Ta2NbP3 (P-62m), (10-10) surface, 9.9 Å film by DFT (PBEsol) -> specific surface energy 2.83 J m-2
AuCuSn2 (Pnnm, #58), (010) slab, slab thickness = 3.6 Å by PET-OMat-S (machine-learned potential) -> specific surface energy 0.53 J m-2
gamma-MoC, (11-20) slab, slab thickness = 4.3 Å by DFT (PBEsol) -> specific surface energy 3.79 J m-2
Ti2SeS (Imm2, #44), (100) slab, slab thickness = 8.2 Å by rVV10 (remark: doubtful: it includes the strain energy of another functional's geometry) -> specific surface energy 1.55 J m-2
SrAlGe (P-6m2), (11-20) surface, 8.6 Å film by DFT (PBEsol) -> specific surface energy 0.93 J m-2
Ga2InN3 (P-3m1, #164), (10-10) slab, slab thickness = 5.3 Å by DFT-LDA (remark: doubtful: it includes the strain energy of another functional's geometry) -> specific surface energy 2.32 J m-2
ZrNi4As2 (P42/mnm, #136), (001) slab, slab thickness = 5.6 Å by DFT-LDA (remark: doubtful: it includes the strain energy of another functional's geometry) -> specific surface energy 2.14 J m-2
CrP (P63/mmc, #194), (11-20) slab, slab thickness = 7.6 Å by DFT-LDA (remark: doubtful) -> specific surface energy 2.34 J m-2
Sr2ScVO6 (I4/m, #87), (100) slab, slab thickness = 8.3 Å by DFT (PBEsol) -> specific surface energy 0.98 J m-2
RuCuAl2 (Cmme, #67), (110) slab, slab thickness = 4.3 Å by DFT (PBE) (remark: doubtful: it includes the strain energy of another functional's geometry) -> specific surface energy 1.56 J m-2
TaGeSi (P3212), (0001) surface, 11.1 Å film by DFT (PBEsol) -> specific surface energy 2.30 J m-2
ScCu2AlO4 (P-3m1, #164), (11-20) slab, slab thickness = 4.5 Å by rigid-ion Morse (force field) -> specific surface energy 1.23 J m-2
AgCrSeTe (R3m, #160), (11-20) slab, slab thickness = 7.5 Å by PET-OMat-S (machine-learned potential) -> specific surface energy 0.37 J m-2
ω-Ti, (11-20) slab, slab thickness = 11.3 Å by DFT (PBEsol) -> specific surface energy 2.26 J m-2 [measured: Ti (P63/mmc): mean surface energy 1.7 J/m²]
C14 HfOs2, (10-10) slab, slab thickness = 13.5 Å by r2SCAN meta-GGA (remark: doubtful: it includes the strain energy of another functional's geometry) -> specific surface energy 3.04 J m-2
TiPtSi2 (Pmn21, #31), (010) slab, slab thickness = 10.9 Å by PET-OMat-S (machine-learned potential) -> specific surface energy 1.49 J m-2
BaCd2P2 (P-3m1, #164), (10-11) slab, slab thickness = 10.3 Å by PBE+D4 (remark: doubtful: it includes the strain energy of another functional's geometry) -> specific surface energy 0.53 J m-2
MgZnTe2 (P3m1), (11-20) surface, 8.8 Å film by PBE+D3(BJ) (remark: doubtful: it includes the strain energy of another functional's geometry) -> specific surface energy 0.41 J m-2
tetragonal SnP, (100) slab, slab thickness = 7.6 Å by RPBE -> specific surface energy 0.41 J m-2
Al4PAs2Sb (R3m), (11-20) surface, 8.1 Å film by r2SCAN meta-GGA (remark: doubtful: it includes the strain energy of another functional's geometry) -> specific surface energy 0.74 J m-2
rock-salt LaSe, (001) slab, slab thickness = 18.3 Å by DFT (PBE) -> specific surface energy 0.46 J m-2
SnGe2SeTe2 (P3m1, #156), (11-20) slab, slab thickness = 4.2 Å by DFT (PBEsol) -> specific surface energy 0.27 J m-2
In3PAsSb (Imm2, #44), (010) slab, slab thickness = 8.9 Å by MACE-MPA-0 (machine-learned potential) -> specific surface energy 0.43 J m-2
C40 CrSi2 (P6222), (0001) surface, 10.5 Å film by SevenNet-0 (machine-learned potential) -> specific surface energy 1.52 J m-2